* MoO2Cl2 in Cc, 2D form, layer number N = 1: r2SCAN+rVV10 electron affinity 5.91 eV
* Au2In3 in P63/mmc: PET-OMAD-S (machine-learned potential) softest optical mode frequency at q = 0 (negative if unstable) 31.30 cm-1
* Cs2PdAuO4 in Amm2: hybrid DFT (HSE06) calculated energy band gap 0.00 eV
* AuAlSeS in Cm: DFT (r2SCAN) volume per atom 21.1 Å^3/atom
* β-CuCNS in P63mc, rhodium dopant on a copper site (Rh_Cu), x_Rh = 5.56%: DFT (r2SCAN) net spin magnetic moment per cell 2 μB, maximum local spin moment 1.078 μB
* VSnO4 (100) surface in I41md, thickness t = 9.8 Å: BEEF-vdW (remark: doubtful: it includes the strain energy of another functional's geometry) γ_surf 0.49 J/m²
* MgCr5S8 in I-4m2, neutral Cr vacancy (6-fold site), 28-atom cell: PBEsol+DMFT largest long-lived d-shell local moment in the paramagnetic state 3.481 μB, largest instantaneous d-shell magnetic moment 3.692 μB
* MnFe2Al in F-43m, neutral missing aluminum atom (v_Al), 32-atom supercell: hybrid DFT (HSE06) near-Fermi-level density of states (DOS, window half-width ≈ 0.4 eV) 0.476 states/eV per atom, spin polarization P close to the Fermi level -8.21 %, net spin magnetic moment per cell 27.33 μB, maximum local spin moment 3.842 μB
* NbTi3O8 in Pmm2, chlorine dopant on an oxygen site (Cl_O) (site 2 of 6), 1 out of 16: DFT (PBEsol) near-Fermi-level density of states (DOS, window half-width ≈ 0.4 eV) 0.366 states/eV per atom
* Hg3Zn3Se2S2Te2 in Cm: vdW-DF-C09 (remark: doubtful: it includes the strain energy of another functional's geometry) formation energy per atom -0.36 eV atom⁻¹
* HfZr3Co4Zn2 in C2: DFT (PBEsol) (remark: doubtful: it relaxed to a cell whose proportions differ from the given one's by over 8%) formation energy per atom -0.38 eV atom⁻¹
* CsLiPbSe2 (100) surface in C2/m, thickness t = 7.6 Å: HSE03+SOC (remark: doubtful: it includes the strain energy of another functional's geometry) γ_surf 0.03 J/m²